Ru$_{2}$PdNiSiGe$_{3}$ (Cm) was studied in HSE06, where its computed band gap equals 0.00 eV.
Within M06-SX, PbGe2Se3 (P21/m) (on the lattice of PbSn2Se3) is found to have a computed band gap of 0.66 eV.